{"formula": "Pb3CuO4", "sg": "No. 63", "xc": "r2SCAN+rVV10", "hole density-of-states effective mass [mₑ]": 3.6, "effective valence band density of states (300 K) [per cm³]": 1.7e+20, "separation of the two highest valence bands in the VBM spin channel [eV]": 0.00}
{"formula": "La8SiAs3Te4", "sg": "R-3m", "xc": "r2SCAN+rVV10", "lanthanum 5d occupation number per atom": 2.0, "lanthanum 4f occupation number per atom": 0.2, "La 4f-band center vs. EF (occupied states) [eV]": -2.15, "silicon 3p occupation number per atom": 3.0, "Si 3p-band center vs. EF (occupied states) [eV]": -1.41, "arsenic 4s occupation number per atom": 1.5}
{"formula": "PdPt4", "sg": "Immm", "xc": "r2SCAN meta-GGA", "ρ × λ (worst axis) [×10⁻¹⁶ Ω m²]": 6.07, "spin polarization of the current [%]": -1}
{"formula": "AgPO3", "sg": "P21/c", "xc": "r2SCAN meta-GGA", "electric field gradient (EFG) Vzz at silver nuclei [×10²¹ V/m²]": -12.2, "quadrupole asymmetry parameter for silver": 0.18, "electric field gradient (EFG) Vzz at phosphorus nuclei [×10²¹ V/m²]": -7.41, "quadrupole asymmetry parameter for phosphorus": 0.64}
{"formula": "Ac2NiMnO6", "sg": "No. 12", "xc": "r2SCAN meta-GGA", "mean Ni spin magnetic moment including the spin polarization it induces [Bohr magnetons]": 1.79, "mean Mn spin magnetic moment including the spin polarization it induces [Bohr magnetons]": 3.19}
{"formula": "CaPt2Ga4", "sg": "No. 62", "xc": "r2SCAN meta-GGA", "V/N [Å³/atom]": 17.5}
{"formula": "Nb2Ru3Pt3", "sg": "No. 47", "xc": "r2SCAN meta-GGA", "lightness (L*)": 84, "CIELAB a*": 0.00, "color parameter b*": -1, "chroma (C*ab)": 1}
{"formula": "ScHfMn4", "sg": "F-43m", "xc": "r2SCAN meta-GGA", "interband contribution to ε2 at 3 eV": 16, "interband contribution to ε2 at 5 eV": 8.5}
{"formula": "Ba2Au4ZnGe3", "sg": "No. 115", "xc": "r2SCAN meta-GGA", "bandwidth of hyperbolic dispersion [eV]": 0.00, "average interband ε₂ between 800 and 2500 nm": 28}
{"formula": "ZnNpF6", "sg": "No. 225", "xc": "r2SCAN shifted to the HSE06 gap", "direct absorption onset at α = 10 μm⁻¹ [eV]": 6.89, "absorption coefficient at 589 nm from direct transitions [per μm]": 0.00, "ideal solar cell efficiency η (thickness L = 0.5 μm, direct absorption) [%]": 0.0}
{"formula": "Ca5C2Se", "sg": "No. 8", "xc": "r2SCAN meta-GGA", "E_form [eV per atom]": -0.61}
{"formula": "LaRhAgSn2", "sg": "No. 129", "xc": "r2SCAN meta-GGA", "spectral position of the reflectivity minimum [nm]": 400, "dip reflectivity R_dip [%]": 36}
{"formula": "Y2SeI2", "sg": "R-3m", "xc": "r2SCAN+rVV10", "electronic density of states N(EF) with SO coupling [per eV per atom]": 0.32}
{"formula": "ZrTiAsP", "sg": "P63mc", "xc": "r2SCAN meta-GGA", "average Bader volume per Zr atom [Å3]": 13.8, "average Bader volume per Ti atom [Å3]": 10.1, "average Bader volume per As atom [Å3]": 25.0, "average Bader volume per P atom [Å3]": 22.4}
{"formula": "Fe4Rh2Pd2Pt", "sg": "C2/m", "xc": "r2SCAN meta-GGA", "net magnetization [μ_B/atom]": 1.73}
{"formula": "HfTa2N4", "sg": "No. 63", "xc": "r2SCAN meta-GGA", "ρ × λ (worst axis) [×10⁻¹⁶ Ω m²]": 23.4}